Computed values

Crystal	Functional	Remark	Result
SiFI adsorbed on the Si-terminated (10$\bar{1}$1) surface of hexagonal MoSi$_{2}$	rev-vdW-DF2	the surface itself rearranges	shortest bond from adsorbate Si to surface Si 2.38 Å; shortest adsorbate-to-substrate Si–Mo bond distance 2.47 Å; shortest adsorbate-to-substrate I–Si bond distance 2.81 Å; length of the F–Si bond in the adsorbed state 1.62 Å; length of the Si–I bond in the adsorbed state 2.70 Å
SiH$_{3}$SiH$_{2}$SiH$_{2}$ adsorbed on the (131) surface of C54-phase TiSi$_{2}$ with mixed Si/Ti termination (lattice parameters a < b < c)	rev-vdW-DF2	a bond is so stretched that an adsorbate may be little more than its pieces	shortest bond from adsorbate Si to surface Si 2.49 Å; shortest adsorbate-to-substrate Si–Ti bond distance 2.57 Å; shortest adsorbate-to-substrate H–Ti bond distance 1.86 Å; max. Si-H bond length (adsorbate) 1.70 Å; adsorbate Si–Si bond length 2.33 Å
Ni/Si-terminated NiSi(111) with adsorbed SiHF	rev-vdW-DF2	-	shortest bond from adsorbate Si to surface Si 2.38 Å; length of the F–Si bond in the adsorbed state 1.62 Å; length of the Si–H bond in the adsorbed state 1.50 Å
SiHBr adsorbed on Si-terminated ZrSi2(021) (axes c < a < b)	rev-vdW-DF2	-	shortest bond from adsorbate Si to surface Si 2.41 Å; shortest adsorbate-to-substrate Si–Zr bond distance 3.30 Å; length of the Si–H bond in the adsorbed state 1.50 Å; length of the Si–Br bond in the adsorbed state 2.29 Å
SiH3SiH2SiH2 adsorbed on Si-terminated NbSi2(10-12)	rev-vdW-DF2	some starts fell apart, so it may be short-lived	shortest bond from adsorbate Si to surface Si 2.33 Å; shortest adsorbate-to-substrate Si–Nb bond distance 2.73 Å; shortest adsorbate-to-substrate H–Nb bond distance 1.92 Å; max. Si-H bond length (adsorbate) 1.72 Å; max. Si-Si bond length (adsorbate) 2.37 Å